Computed values

Calculations on orthorhombic Sn2Zr4Hf2Ge (Amm2, orthorhombic) with DFT-r2SCAN yield an average nearest-neighbor distance around Zr (CN = 11) of 3.164 Å.
Calculations on monoclinic NiPt2Zr3 (P2_1/m, monoclinic) with DFT-PBEsol yield an average nearest-neighbor distance around Zr (CN = 11) of 3.005 Å.